Calculated properties

| compound | space group | functional | result |
|---|---|---|---|
| W$_{5}$Ti$_{3}$ | No. 115 | DFT-PBEsol | isotropic shear modulus μ (Hill approximation) 85.03 GPa; polycrystalline Young's modulus (Hill) 227.6 GPa; elastic constant C$_{11}$ 418.9 GPa; elastic constant C$_{12}$ 160.1 GPa; elastic constant C$_{13}$ 143.1 GPa; elastic constant C$_{33}$ 385.9 GPa |
| InSbS$_{2}$ | No. 123 | MACE-MPA-0 (machine-learned potential) | isotropic shear modulus μ (Hill approximation) 11.93 GPa; polycrystalline Young's modulus (Hill) 33.44 GPa; elastic constant C$_{11}$ 73.42 GPa; elastic constant C$_{12}$ 68.28 GPa; elastic constant C$_{13}$ 27.69 GPa; elastic constant C$_{33}$ 115.6 GPa |
| CdB$_{2}$GeO$_{6}$ | No. 148 | DFT-PBEsol | isotropic shear modulus μ (Hill approximation) 71.41 GPa; polycrystalline Young's modulus (Hill) 186.3 GPa; elastic constant C$_{11}$ 352.2 GPa; elastic constant C$_{12}$ 128.7 GPa; elastic constant C$_{13}$ 98.86 GPa |
| In$_{4}$NPAs$_{2}$ | No. 156 | SevenNet-0 (machine-learned potential) | isotropic shear modulus μ (Hill approximation) 13.74 GPa; polycrystalline Young's modulus (Hill) 37.85 GPa; elastic constant C$_{11}$ 78.49 GPa; elastic constant C$_{12}$ 47.22 GPa; elastic constant C$_{13}$ 31.83 GPa; elastic constant C$_{33}$ 85.07 GPa |
| AgAlGeS$_{4}$ | No. 82 | MACE-MPA-0 (machine-learned potential) | isotropic shear modulus μ (Hill approximation) 17.40 GPa; polycrystalline Young's modulus (Hill) 44.68 GPa; elastic constant C$_{11}$ 53.52 GPa; elastic constant C$_{12}$ 21.21 GPa; elastic constant C$_{13}$ 28.91 GPa; elastic constant C$_{33}$ 45.06 GPa |
| KLiBe2P2 | P-3m1 | PET-OMAD-S+D3(BJ) (machine-learned potential) | isotropic shear modulus μ (Hill approximation) 47.55 GPa; polycrystalline Young's modulus (Hill) 111.2 GPa; elastic constant C$_{11}$ 190.8 GPa; elastic constant C$_{12}$ 41.49 GPa; elastic constant C$_{13}$ 13.98 GPa; elastic constant C$_{33}$ 63.42 GPa |
| ZrSeTe | No. 216 | DFT-r2SCAN | isotropic shear modulus μ (Hill approximation) 19.62 GPa; polycrystalline Young's modulus (Hill) 49.44 GPa; elastic constant C$_{11}$ 54.74 GPa; elastic constant C$_{12}$ 24.05 GPa; elastic constant C$_{44}$ 23.13 GPa; Hill-averaged Poisson ratio 0.260 |
| Al4BP5 | R3m | SevenNet-0 (machine-learned potential) | isotropic shear modulus μ (Hill approximation) 35.64 GPa; polycrystalline Young's modulus (Hill) 94.27 GPa; elastic constant C$_{11}$ 130.4 GPa; elastic constant C$_{12}$ 61.97 GPa; elastic constant C$_{13}$ 59.56 GPa; elastic constant C$_{33}$ 181.3 GPa |
| BaSn$_{2}$Te$_{3}$ | No. 164 | PET-OMAD-S (machine-learned potential) | isotropic shear modulus μ (Hill approximation) 20.99 GPa; polycrystalline Young's modulus (Hill) 52.93 GPa; elastic constant C$_{11}$ 63.15 GPa; elastic constant C$_{12}$ 17.41 GPa; elastic constant C$_{13}$ 29.42 GPa; elastic constant C$_{33}$ 52.97 GPa |
| CuAgHgGeS$_{4}$ | No. 82 | DFT (LDA) | isotropic shear modulus μ (Hill approximation) 23.61 GPa; polycrystalline Young's modulus (Hill) 64.42 GPa; maximum zone-centre phonon frequency ω$_{max}$ of the modelled cell 368.0 1/cm; energy relative to the composition-weighted average of Cu$_{2}$HgGeS$_{4}$ and Ag$_{2}$HgGeS$_{4}$ in their I$\bar{4}$2m forms -1.535 meV atom⁻¹; Hill-averaged Poisson ratio 0.364; aggregate compressional wave velocity V$_{P}$ 4.340 km s⁻¹ |
| Ba$_{4}$Y$_{3}$LuO$_{10}$ | No. 8 | DFT-PBEsol | isotropic shear modulus μ (Hill approximation) 42.63 GPa; polycrystalline Young's modulus (Hill) 110.7 GPa; maximum zone-centre phonon frequency ω$_{max}$ of the modelled cell 642.6 1/cm; energy relative to the composition-weighted average of Ba$_{2}$Lu$_{2}$O$_{5}$ and Ba$_{2}$Y$_{2}$O$_{5}$ in their Ima2 forms -1.472 meV atom⁻¹; Hill-averaged Poisson ratio 0.298; aggregate compressional wave velocity V$_{P}$ 5.003 km s⁻¹ |
| BSbO$_{4}$ | No. 216 | DFT-PBEsol | isotropic shear modulus μ (Hill approximation) 22.18 GPa; polycrystalline Young's modulus (Hill) 62.87 GPa; elastic constant C$_{11}$ 146.1 GPa; elastic constant C$_{12}$ 116.7 GPa; elastic constant C$_{44}$ 29.20 GPa; Hill-averaged Poisson ratio 0.417 |
| Ru$_{4}$NiAl$_{5}$ | No. 123 | PET-OMat-S (machine-learned potential) | isotropic shear modulus μ (Hill approximation) 96.31 GPa; polycrystalline Young's modulus (Hill) 246.1 GPa; elastic constant C$_{11}$ 275.4 GPa; elastic constant C$_{12}$ 141.0 GPa; elastic constant C$_{13}$ 134.2 GPa; elastic constant C$_{33}$ 292.6 GPa |
| Ti$_{3}$Cu | No. 223 | PET-OMAD-S (machine-learned potential) | isotropic shear modulus μ (Hill approximation) 53.28 GPa; polycrystalline Young's modulus (Hill) 138.1 GPa; elastic constant C$_{11}$ 189.1 GPa; elastic constant C$_{12}$ 75.03 GPa; elastic constant C$_{44}$ 50.92 GPa; Hill-averaged Poisson ratio 0.296 |
| MgPt6Cu | Fm-3m | DFT-PBEsol | isotropic shear modulus μ (Hill approximation) 87.44 GPa; polycrystalline Young's modulus (Hill) 233.3 GPa; elastic constant C$_{11}$ 314.7 GPa; elastic constant C$_{12}$ 193.8 GPa; elastic constant C$_{44}$ 112.0 GPa; Hill-averaged Poisson ratio 0.334 |
| ZnSe$_{2}$C$_{2}$O$_{6}$F$_{6}$ | No. 148 | SevenNet-0+D3(BJ) (machine-learned potential) | isotropic shear modulus μ (Hill approximation) 12.73 GPa; polycrystalline Young's modulus (Hill) 31.69 GPa; elastic constant C$_{11}$ 38.17 GPa; elastic constant C$_{12}$ 10.01 GPa; elastic constant C$_{13}$ 10.78 GPa; elastic constant C$_{33}$ 47.69 GPa |
| K$_{2}$InH$_{5}$ | No. 123 | SevenNet-0 (machine-learned potential) | isotropic shear modulus μ (Hill approximation) 9.94 GPa; polycrystalline Young's modulus (Hill) 24.92 GPa; elastic constant C$_{11}$ 33.69 GPa; elastic constant C$_{12}$ 4.03 GPa; elastic constant C$_{13}$ 8.79 GPa; elastic constant C$_{33}$ 43.64 GPa |
| Ni$_{5}$AuAg$_{2}$ | No. 42 | MACE-MPA-0 (machine-learned potential) | isotropic shear modulus μ (Hill approximation) 43.27 GPa; polycrystalline Young's modulus (Hill) 117.5 GPa; maximum zone-centre phonon frequency ω$_{max}$ of the modelled cell 240.3 1/cm; energy relative to the composition-weighted average of Au$_{3}$Ag and Ni$_{3}$Ag in their Pmm2 forms 15.16 meV atom⁻¹; Hill-averaged Poisson ratio 0.358; aggregate compressional wave velocity V$_{P}$ 4.254 km s⁻¹ |
| InAl$_{3}$Sb$_{3}$As | No. 160 | DFT-PBEsol | isotropic shear modulus μ (Hill approximation) 26.58 GPa; polycrystalline Young's modulus (Hill) 68.35 GPa; elastic constant C$_{11}$ 91.36 GPa; elastic constant C$_{12}$ 36.79 GPa; elastic constant C$_{13}$ 29.71 GPa; elastic constant C$_{33}$ 103.6 GPa |
| Sr$_{2}$LaNbO$_{6}$ | No. 12 | MACE-MPA-0 (machine-learned potential) | isotropic shear modulus μ (Hill approximation) 43.26 GPa; polycrystalline Young's modulus (Hill) 115.9 GPa; maximum zone-centre phonon frequency ω$_{max}$ of the modelled cell 714.5 1/cm; Hill-averaged Poisson ratio 0.340; aggregate compressional wave velocity V$_{P}$ 5.775 km s⁻¹; aggregate shear-wave velocity V$_{S}$ 2.843 km s⁻¹ |
| AgCuCdGeSe$_{4}$ | No. 82 | PET-OMat-S (machine-learned potential) | isotropic shear modulus μ (Hill approximation) 18.16 GPa; polycrystalline Young's modulus (Hill) 48.72 GPa; elastic constant C$_{11}$ 67.18 GPa; elastic constant C$_{12}$ 45.37 GPa; elastic constant C$_{13}$ 43.11 GPa; elastic constant C$_{33}$ 63.54 GPa |
| RbBaSb | F-43m | DFT-PBEsol | isotropic shear modulus μ (Hill approximation) 8.32 GPa; polycrystalline Young's modulus (Hill) 21.88 GPa; elastic constant C$_{11}$ 34.39 GPa; elastic constant C$_{12}$ 12.40 GPa; elastic constant C$_{44}$ 6.90 GPa |
| Sc$_{4}$HfZrIn$_{2}$ | No. 139 | MACE-MPA-0 (machine-learned potential) | isotropic shear modulus μ (Hill approximation) 41.65 GPa; polycrystalline Young's modulus (Hill) 105.5 GPa; maximum zone-centre phonon frequency ω$_{max}$ of the modelled cell 209.1 1/cm; energy relative to the composition-weighted average of Sc$_{2}$ZrIn and Sc$_{2}$HfIn in their P4/mmm forms -0.269 meV atom⁻¹; Hill-averaged Poisson ratio 0.267; aggregate compressional wave velocity V$_{P}$ 4.619 km s⁻¹ |
| NaAgCd$_{4}$Ga$_{2}$Se$_{8}$ | No. 6 | MACE-MPA-0+D3(BJ) (machine-learned potential) | isotropic shear modulus μ (Hill approximation) 11.13 GPa; polycrystalline Young's modulus (Hill) 30.79 GPa; maximum zone-centre phonon frequency ω$_{max}$ of the modelled cell 246.2 1/cm; energy relative to the composition-weighted average of AgCd$_{2}$GaSe$_{4}$ and NaCd$_{2}$GaSe$_{4}$ in their Pmn21 forms 2.332 meV atom⁻¹; Hill-averaged Poisson ratio 0.384; aggregate compressional wave velocity V$_{P}$ 3.390 km s⁻¹ |
| Ag$_{2}$Al$_{2}$Se$_{3}$S | No. 5 | DFT-r2SCAN | isotropic shear modulus μ (Hill approximation) 18.12 GPa; polycrystalline Young's modulus (Hill) 49.17 GPa; maximum zone-centre phonon frequency ω$_{max}$ of the modelled cell 421.7 1/cm; energy relative to the composition-weighted average of AgAlSe$_{2}$ and AgAlS$_{2}$ in their I$\bar{4}$2d forms 2.859 meV atom⁻¹; aggregate shear-wave velocity V$_{S}$ 1.956 km s⁻¹; Debye temperature from elastic wave velocities 228.4 K |
| ScZrRuCu | F-43m | MACE-MPA-0 (machine-learned potential) | isotropic shear modulus μ (Hill approximation) 44.30 GPa; polycrystalline Young's modulus (Hill) 119.7 GPa; elastic constant C$_{11}$ 193.1 GPa; elastic constant C$_{12}$ 103.6 GPa; elastic constant C$_{44}$ 43.99 GPa; Hill-averaged Poisson ratio 0.350 |
| MgTi$_{2}$C | No. 160 | MACE-MPA-0 (machine-learned potential) | isotropic shear modulus μ (Hill approximation) 43.40 GPa; polycrystalline Young's modulus (Hill) 114.6 GPa; elastic constant C$_{11}$ 196.7 GPa; elastic constant C$_{12}$ 102.1 GPa; elastic constant C$_{13}$ 58.89 GPa; elastic constant C$_{33}$ 148.6 GPa |
| MgCd2Be2Te5 | I-4m2 | PET-MAD-S 1.6 (machine-learned potential) | isotropic shear modulus μ (Hill approximation) 20.47 GPa; polycrystalline Young's modulus (Hill) 53.19 GPa; elastic constant C$_{11}$ 76.15 GPa; elastic constant C$_{12}$ 18.91 GPa; elastic constant C$_{13}$ 34.92 GPa; elastic constant C$_{33}$ 68.18 GPa |
| NaLi2As | R3m | DFT-PBEsol | isotropic shear modulus μ (Hill approximation) 16.99 GPa; polycrystalline Young's modulus (Hill) 40.84 GPa; elastic constant C$_{11}$ 77.28 GPa; elastic constant C$_{12}$ 14.59 GPa; elastic constant C$_{13}$ 2.19 GPa |
| Y$_{6}$AlSnC$_{2}$ | No. 225 | MACE-MPA-0 (machine-learned potential) | isotropic shear modulus μ (Hill approximation) 61.51 GPa; polycrystalline Young's modulus (Hill) 147.0 GPa; elastic constant C$_{11}$ 161.4 GPa; elastic constant C$_{12}$ 39.67 GPa; elastic constant C$_{44}$ 61.94 GPa; Hill-averaged Poisson ratio 0.195 |
| lanthanum silver oxysulfide | No. 67 | DFT-r2SCAN | isotropic shear modulus μ (Hill approximation) 26.94 GPa; polycrystalline Young's modulus (Hill) 72.45 GPa; Hill-averaged Poisson ratio 0.345; aggregate compressional wave velocity V$_{P}$ 4.274 km s⁻¹; aggregate shear-wave velocity V$_{S}$ 2.080 km s⁻¹ |
| BaCaZnP$_{2}$ | No. 36 | PET-OMat-S (machine-learned potential) | isotropic shear modulus μ (Hill approximation) 31.06 GPa; polycrystalline Young's modulus (Hill) 76.51 GPa; Hill-averaged Poisson ratio 0.232; aggregate compressional wave velocity V$_{P}$ 4.717 km s⁻¹; aggregate shear-wave velocity V$_{S}$ 2.787 km s⁻¹; Debye temperature from elastic wave velocities 313.1 K |